Computed values

At the RPBE level, Cl diffusion along the coincidence interface of Mo(001) with TiN(001) (matched at 8:9 surface cells, rotated by 45°, TiN strained by -0.7% and -0.7%) (remark: the same calculation in r2SCAN missed its lab check; an idealized interface) shows an energy of the substitutional Cl above the most stable state of Cl there of 0.00 eV, an energy of the pair of substitutional Cl and a vacancy on Mo sites above the most stable state of Cl there of 0.29 eV and an energy of the Cl interstitial or interstitialcy above the most stable state of Cl there of 1.25 eV. According to GGA-PBEsol, grain-boundary diffusion of Cl in the fcc Rh Σ5 (001) twist boundary (remark: the same calculation in r2SCAN missed its lab check) has an energy of the substitutional Cl above the most stable state of Cl there of 0.00 eV and an energy of the pair of substitutional Cl and a vacancy on Rh sites above the most stable state of Cl there of 0.47 eV.